Computed values

| Crystal | Space group | Case | Functional | Remark | Result |
|---|---|---|---|---|---|
| TaNb6Mo2 | C2/m | (100) surface, 14.6 Å film | r2SCAN+SOC | - | N(E) within ~0.2 eV of E_F 1.006 states/eV per atom |
| NiSi2 | - | (311) film, about 15 Å thick, with Ge for the outermost Si | r2SCAN | - | N(E) within ~0.2 eV of E_F 0.183 states/eV per atom |
| BaMgCu | P4/nmm | (100) surface, 8.7 Å film | r2SCAN | - | N(E) within ~0.2 eV of E_F 0.717 states/eV per atom |
| tetragonal SrCuNiP2 (strontium copper nickel phosphide) | #119 | (100) slab, film 10.0 angstroms in thickness | LDA | - | N(E) within ~0.2 eV of E_F 0.362 states/eV per atom |
| trigonal intermetallic Co2AgAl | #156 | (11-20) slab, film 5.4 angstroms in thickness | r2SCAN | - | N(E) within ~0.2 eV of E_F 0.608 states/eV per atom; spin polarisation of the electronic states near the Fermi level -45.84 %; largest on-site spin moment 2.155 Bohr magnetons |
| orthorhombic Zr2IrPtSi2 (zirconium iridium platinum silicide) | #31 | (100) slab, film 7.8 angstroms in thickness | SCAN+rVV10 | - | N(E) within ~0.2 eV of E_F 0.672 states/eV per atom |
| orthorhombic LaBi2Sb2 (lanthanum bismuth antimonide) | #63 | - | LDA | - | N(E) within ~0.2 eV of E_F 0.504 states/eV per atom |
| Heusler ZrNi2Sn | - | (110) slab, film 6.6 angstroms in thickness | LDA | - | N(E) within ~0.2 eV of E_F 0.879 states/eV per atom |
| tetragonal intermetallic ZrV2Ga4 | #139 | (101) slab, film 8.0 angstroms in thickness | r2SCAN | - | N(E) within ~0.2 eV of E_F 0.741 states/eV per atom |
| BaPtNiAl5 | Imm2 | (100) surface, 10.3 Å film | mBEEF | - | N(E) within ~0.2 eV of E_F 0.529 states/eV per atom |
| tetragonal ZrCoGe (zirconium cobalt germanide) | #129 | - | LDA | - | N(E) within ~0.2 eV of E_F 0.884 states/eV per atom |
| tetragonal intermetallic Hf2TaNi | #123 | (110) slab, film 6.6 angstroms in thickness | r2SCAN+rVV10 | - | N(E) within ~0.2 eV of E_F 0.897 states/eV per atom |
| YTi2Co2 | I4/mmm | (100) surface, 16.4 Å film | r2SCAN | - | N(E) within ~0.2 eV of E_F 0.885 states/eV per atom |
| tetragonal ordered Ta0.8Nb0.2Mo | #123 | (110) slab, film 9.0 angstroms in thickness | HSE06 | doubtful | N(E) within ~0.2 eV of E_F 0.558 states/eV per atom |
| orthorhombic VW3N4 (vanadium tungsten nitride) | #44 | (100) slab, film 7.1 angstroms in thickness | r2SCAN | - | N(E) within ~0.2 eV of E_F 0.439 states/eV per atom |
| Ni5GeAs2 | - | (001) film, about 11 Å thick (on the ordered crystal's own axes) | OFR2 | - | N(E) within ~0.2 eV of E_F 0.608 states/eV per atom |
| Fe3RhPd2 | Cmmm | (100) surface, 3.8 Å film | PBEsol | - | N(E) within ~0.2 eV of E_F 1.123 states/eV per atom; spin polarisation of the electronic states near the Fermi level -60.23 %; largest on-site spin moment 3.054 Bohr magnetons |
| tetragonal ZrCoBC | #129 | (100) slab, film 6.7 angstroms in thickness | PBEsol | - | N(E) within ~0.2 eV of E_F 0.565 states/eV per atom |
| Sc4PtIn3 | P4/mmm | (110) surface, 6.8 Å film | BEEF-vdW | doubtful | N(E) within ~0.2 eV of E_F 0.913 states/eV per atom |
| Pd4Au3Sn2 | C2/m | - | r2SCAN | - | N(E) within ~0.2 eV of E_F 0.295 states/eV per atom |
| cubic intermetallic Mn3Rh | #221 | (111) slab, film 4.1 angstroms in thickness | HSE06 | - | N(E) within ~0.2 eV of E_F 0.861 states/eV per atom |
| intermetallic FeRh2Al8 | - | film, in (001) orientation,, ~11 Å thick, indexed on the ordered crystal's axes, outermost Al replaced by In | PBEsol | - | N(E) within ~0.2 eV of E_F 0.374 states/eV per atom |
| orthorhombic intermetallic Sr2CaAu | #62 | (010) slab, film 10.3 angstroms in thickness | r2SCAN+SOC | - | N(E) within ~0.2 eV of E_F 0.888 states/eV per atom |
| Mg6In2Ga | P-62m | (10-10) surface, 20.8 Å film | LDA | doubtful: the k-mesh, or the interpolation on it, may be too coarse | N(E) within ~0.2 eV of E_F 0.307 states/eV per atom |
| trigonal intermetallic Pt2Pd7 | #162 | - | r2SCAN | - | N(E) within ~0.2 eV of E_F 1.987 states/eV per atom |
| monoclinic MoVTe4 (molybdenum vanadium telluride) | #8 | - | HSE06+D3(BJ) | - | N(E) within ~0.2 eV of E_F 0.307 states/eV per atom |
| tetragonal CaRuP (calcium ruthenium phosphide) | #129 | - | LDA | - | N(E) within ~0.2 eV of E_F 0.676 states/eV per atom |
| tetragonal MgTaN2 (magnesium tantalum nitride) | #141 | (101) slab, film 11.5 angstroms in thickness | PBEsol | - | N(E) within ~0.2 eV of E_F 0.275 states/eV per atom |
| rock-salt YS | - | - | r2SCAN | - | N(E) within ~0.2 eV of E_F 0.438 states/eV per atom; average electron speed at the Fermi level 9.032 10⁵ m/s |
| W3Mo3Al2 | R32 | (10-10) surface, 8.1 Å film | r2SCAN | - | N(E) within ~0.2 eV of E_F 0.779 states/eV per atom |
| orthorhombic V3C (vanadium carbide) | #62 | (010) slab, film 13.1 angstroms in thickness | r2SCAN | - | N(E) within ~0.2 eV of E_F 0.869 states/eV per atom |
| trigonal PdCo2NiGe2 (palladium cobalt nickel germanide) | #156 | (11-20) slab, film 4.0 angstroms in thickness | HSE06 | - | N(E) within ~0.2 eV of E_F 0.238 states/eV per atom; spin polarisation of the electronic states near the Fermi level 11.24 %; largest on-site spin moment 2.005 Bohr magnetons |